a-SiCN:H with 21 at.% H (modeled as Si46N32C26H28), reaction Si-N + HCl → Si-Cl + H-N of one molecule with one Si-N bond, one site picked for a low product, d(Si–N) = 1.79 Å, CN(attacked Si) = 1 H + 3 N, CN(leaving N) = 3 Si, ∠Si–N–Si = 89° and 120° to this bond by transition-state theory on r²SCAN+rVV10 (remark: not checked against measurements; the glass is a bond-switching model; the highest of 2 saddles; no tunnelling or back reaction) -> log10 of the prefactor in s⁻¹ (including the zero-point term, 25 °C) 13.2, log10 of the prefactor in s⁻¹ (including the zero-point term, 400 °C) 12.8, log10 of the prefactor in s⁻¹ (including the zero-point term, 900 °C) 12.7
amorphous-phase Zn2SiO4, reaction Zn-O + H2 → Zn-H + H-O of one molecule with one Zn-O bond, single representative site, r(Zn–O) = 1.87 Å, 4 O on the attacked Zn, 1 Si + 2 Zn on the leaving O, angles to the bond 111°/127° by transition-state theory on r²SCAN+rVV10 (remark: not checked against measurements; a learned potential made the glass; reducing the cations instead may be far more favourable; no tunnelling or back reaction) -> log10 of the prefactor in s⁻¹ (including the zero-point term, 25 °C) 12.5, log10 of the prefactor in s⁻¹ (including the zero-point term, 400 °C) 12.2, log10 of the prefactor in s⁻¹ (including the zero-point term, 900 °C) 12.0
a-C:H network whose H atomic fraction is 36% (represented by C96H54), reaction C=C + NH3 → C(NH2)-CH of one molecule with one C=C bond, at one 1.35 Å bond picked for a low transition state and for a low product, with the attacked C bonded to 1 H and 2 C, and the double bond's other C to 1 H and 2 C at angles of 118° and 126° to the bond by transition-state theory on r²SCAN+rVV10 (remark: not checked against measurements; the glass is a bond-switching model; no tunnelling or back reaction) -> log10 of the prefactor in s⁻¹ (including the zero-point term, 900 °C) 11.4
SiO2 (amorphous, ordinary density, from bond switching), reaction Si-O + HCl → Si-Cl + H-O of one molecule with one Si-O bond, one typical bond, r = 1.61 Å, θ(Si–O–Si) = 146°, nearest neighbors of attacked Si: 4 O, of leaving O: 2 Si by transition-state theory on r²SCAN+rVV10 (remark: not checked against measurements; the glass is a bond-switching model; the attacked bond doesn't fully break; no tunnelling or back reaction) -> log10 of the prefactor in s⁻¹ (including the zero-point term, 25 °C) 12.4, log10 of the rate constant in s⁻¹ (once the molecule is beside the bond, 400 °C) 4.1, log10 of the rate per bond in s⁻¹ (in equilibrium with the gas at 1 bar, 400 °C) -9.0, log10 of the prefactor in s⁻¹ (including the zero-point term, 400 °C) 12.3, log10 of the rate constant in s⁻¹ (once the molecule is beside the bond, 900 °C) 7.5, log10 of the rate per bond in s⁻¹ (in equilibrium with the gas at 1 bar, 900 °C) -3.1
amorphous-phase As2Se3, reaction As-Se + NH3 → As-NH2 + H-Se of one molecule with one As-Se bond, one typical bond, r = 2.5 Å, θ(As–Se–As) = 88°, nearest neighbors of attacked As: 3 Se, of leaving Se: 2 As by transition-state theory on r²SCAN+rVV10 (remark: not checked against measurements; a learned potential made the glass; the attacked bond doesn't fully break; no tunnelling or back reaction) -> log10 of the prefactor in s⁻¹ (including the zero-point term, 900 °C) 12.9
amorphous SrTiO3, reaction Sr-O + H2 → Sr-H + H-O of one molecule with one Sr-O bond, at one 2.59 Å bond picked as typical, with the attacked Sr bonded to 7 O, and the leaving O to 1 Ti and 3 Sr at angles of 89°, 97° and 110° to the bond by transition-state theory on r²SCAN+rVV10 (remark: not checked against measurements; a learned potential made the glass; other bonds change too; reducing the cations instead may be far more favourable; the attacked bond doesn't fully break; no tunnelling or back reaction) -> log10 of the prefactor in s⁻¹ (including the zero-point term, 25 °C) 14.1, log10 of the prefactor in s⁻¹ (including the zero-point term, 400 °C) 13.2, log10 of the prefactor in s⁻¹ (including the zero-point term, 900 °C) 12.9
hydrogenated amorphous silicon (a-Si:H) containing 10% hydrogen (H12Si108 supercell), reaction Si-H + H2S → Si-SH + H2 of one molecule with one Si-H bond, at one typical 1.49 Å bond, attacked Si bonded to 1 H and 3 Si, leaving H bonded to 1 Si by transition-state theory on r²SCAN+rVV10 (remark: not checked against measurements; a learned potential made the glass; other bonds change too; includes the molecule's move from another atom, where it may react more easily; no tunnelling or back reaction) -> log10 of the prefactor in s⁻¹ (including the zero-point term, 25 °C) 14.0, log10 of the rate constant in s⁻¹ (once the molecule is beside the bond, 400 °C) 9.6, log10 of the prefactor in s⁻¹ (including the zero-point term, 400 °C) 13.6, log10 of the rate constant in s⁻¹ (once the molecule is beside the bond, 900 °C) 11.2, log10 of the prefactor in s⁻¹ (including the zero-point term, 900 °C) 13.5
amorphous SiO2 with one OH group per six Si atoms (Si36O75H6 model), reaction Si-OH + H2S → Si-SH + H2O of one molecule with one Si-OH bond, at one 1.61 Å bond selected for a low transition-state energy, attacked Si coordinated by 4 O, leaving O by 1 H and 1 Si, Si–O–H angle 125° by transition-state theory on r²SCAN+rVV10 (remark: not checked against measurements; the glass is a bond-switching model; the highest of 2 saddles; no tunnelling or back reaction) -> log10 of the prefactor in s⁻¹ (including the zero-point term, 25 °C) 12.8, log10 of the rate constant in s⁻¹ (once the molecule is beside the bond, 400 °C) -0.1, log10 of the rate per bond in s⁻¹ (in equilibrium with the gas at 1 bar, 400 °C) -5.1, log10 of the prefactor in s⁻¹ (including the zero-point term, 400 °C) 12.3, log10 of the rate constant in s⁻¹ (once the molecule is beside the bond, 900 °C) 5.0, log10 of the rate per bond in s⁻¹ (in equilibrium with the gas at 1 bar, 900 °C) -0.9
amorphous hydrogenated silicon-rich nitride (SiN:H) with 13 atomic percent hydrogen (simulation cell Si52N56H16), reaction Si-H + NH3 → Si-NH2 + H2 of one molecule with one Si-H bond, representative Si–H bond (1.49 Å) at an Si with 1 H, 2 N and 1 Si neighbours, the leaving H having 1 Si neighbours by transition-state theory on r²SCAN+rVV10 (remark: not checked against measurements; the glass is a bond-switching model; a higher saddle may lie on the way; no tunnelling or back reaction) -> log10 of the prefactor in s⁻¹ (including the zero-point term, 900 °C) 13.7
amorphous-phase MgSiO3, reaction Mg-O + NH3 → Mg-NH2 + H-O of one molecule with one Mg-O bond, single typical site, bond length 2.09 Å, first shell of target Mg: 5 O, of leaving O: 1 Si and 3 Mg, angles to the bond at O: 91°, 95°, 104° by transition-state theory on r²SCAN+rVV10 (remark: not checked against measurements; a learned potential made the glass; other bonds change too; includes the molecule's move from another atom, where it may react more easily; rough, as the saddle's unstable mode wasn't resolved; a higher saddle may lie on the way; no tunnelling or back reaction) -> log10 of the prefactor in s⁻¹ (including the zero-point term, 25 °C) 13.4, log10 of the prefactor in s⁻¹ (including the zero-point term, 400 °C) 13.3, log10 of the prefactor in s⁻¹ (including the zero-point term, 900 °C) 13.3
amorphous-phase Y2Si2O7, reaction Si-O + NH3 → Si-NH2 + H-O of one molecule with one Si-O bond, attack at Si 4-fold coordinated by O, leaving O linked to 1 Si and 2 Y at 92° and 122° to the reacting bond, one 1.65 Å bond chosen for low product energy by transition-state theory on r²SCAN+rVV10 (remark: not checked against measurements; a learned potential made the glass; other bonds change too; includes the molecule's move from another atom, where it may react more easily; rough, as the saddle's unstable mode wasn't resolved; no tunnelling or back reaction) -> log10 of the prefactor in s⁻¹ (including the zero-point term, 25 °C) 13.9, log10 of the prefactor in s⁻¹ (including the zero-point term, 400 °C) 13.3, log10 of the prefactor in s⁻¹ (including the zero-point term, 900 °C) 13.0
borosilicate glass with an atomic ratio B:Si = 4:15 (modeled as Si30B8O72), reaction B-O + H2 → B-H + H-O of one molecule with one B-O bond, B–O scission at a site chosen as representative, 1.36 Å bond, target B bound to 3 O, leaving-group O shared by 1 B and 1 Si with a bridging angle of 149° by transition-state theory on r²SCAN+rVV10 (remark: not checked against measurements; the glass is a bond-switching model; no tunnelling or back reaction) -> log10 of the prefactor in s⁻¹ (including the zero-point term, 25 °C) 9.5, log10 of the rate constant in s⁻¹ (once the molecule is beside the bond, 400 °C) -6.4, log10 of the rate per bond in s⁻¹ (in equilibrium with the gas at 1 bar, 400 °C) -9.3, log10 of the prefactor in s⁻¹ (including the zero-point term, 400 °C) 9.5, log10 of the rate constant in s⁻¹ (once the molecule is beside the bond, 900 °C) 0.2, log10 of the rate per bond in s⁻¹ (in equilibrium with the gas at 1 bar, 900 °C) -2.6
x = 1.5 composition of a-SiOₓ modeled by Si44O66, reaction Si-O + NH3 → Si-NH2 + H-O of one molecule with one Si-O bond, at one Si–O bond (1.64 Å) chosen for its low-lying transition state, where the attacked Si has 3 O and 1 Si neighbors and the leaving O has 2 Si neighbors and a bond angle of 141° by transition-state theory on r²SCAN+rVV10 (remark: not checked against measurements; the glass is a bond-switching model; no tunnelling or back reaction) -> log10 of the prefactor in s⁻¹ (including the zero-point term, 900 °C) 13.4
OSG (SiCOH) with a Si-CH2-Si to Si-O-Si ratio of 1:3 (Si32C16O48H32 cell), reaction Si-C + H2S → Si-SH + H-C of one molecule with one Si-C bond, 1.87 Å bond selected for a low-energy activated complex, first shell of 2 O and 2 C for the attacked Si, 2 H and 2 Si for the leaving C, Si–C–neighbor angles 109°, 110°, 111° by transition-state theory on r²SCAN+rVV10 (remark: not checked against measurements; the glass is a bond-switching model; no tunnelling or back reaction) -> log10 of the prefactor in s⁻¹ (including the zero-point term, 900 °C) 12.1